Task: estimate the DFT-PBEsol result for trigonal Ga5AlN6 (space group P31m, trigonal) (+3% equibiaxial strain in (0001)).
Answer: lattice constant a 5.653 Å, lattice constant c 5.081 Å, density 5.428 g/cm³, mean distance to the nearest neighbour 1.944 Å, shortest distance from Al to its first shell of neighbours 1.905 Å and longest distance from Al to its first shell of neighbours 1.930 Å

Task: estimate the PBE0@PBE result for hexagonal ordered InSe0.5S0.5 (space group P-6m2, hexagonal) (P = 1 GPa).
Answer: calculated smallest direct gap 1.767 eV

Task: estimate the LAK result for MgZnCl4 (space group P-4m2) (+1% uniaxial strain along [110]) (remark: doubtful).
Answer: hole mass (harmonic mean over directions) 1.781 m_e

Task: estimate the PET-OMAD-S (machine-learned potential) result for trigonal ordered Sn0.5Si4.5C (space group P3, trigonal) (-2% equibiaxial strain in (0001)).
Answer: volume 17 Å³/atom

Task: estimate the PBE+D3 result for orthorhombic Mg3PbF8 (space group Cmmm, orthorhombic) (remark: doubtful: it includes the strain energy of another functional's geometry).
Answer: energy of formation -3.1 eV/atom

Task: estimate the DFT (r2SCAN) result for Na2Si2O5 (space group P4/mmm).
Answer: mean electron mass 0.42 m_e

Q: What does DFT-PBE give for tetragonal SrSnO3 (space group P4/mbm, tetragonal) (+1.6% equibiaxial strain in (001))?
A: The energy relative to the unstrained cell is 4.972 meV/atom and the mean in-plane stress, positive in tension is 3.716 GPa.

Task: estimate the HSE06@PBE result for cubic HgZnIn4O8 (space group F-43m, cubic).
Answer: calculated smallest direct gap 1.917 eV